Simulation summary

Calculations on a neutral magnesium antisite on the calcium site (17-fold site) in Ca3Mg3In8 (C2/m) (28-atom supercell) with DFT (r2SCAN) yield a density of states within about 0.4 eV of the Fermi energy of 0.352 states/eV per atom. Calculations on a neutral tungsten antisite on the ruthenium site in NbWRuCo5 (Pmm2) (32-atom supercell) with r2SCAN+SOC yield a density of states within about 0.4 eV of the Fermi energy of 0.781 states/eV per atom. With DFT-PBEsol, we obtain for a neutral missing barium atom in BaAgGa3 (I4mm) (25-atom supercell) a density of states within about 0.4 eV of the Fermi energy of 0.454 states/eV per atom. With SG4, we obtain for BaAuCu (P-6m2) (remark: doubtful) a density of states within about 0.4 eV of the Fermi energy of 0.400 states/eV per atom.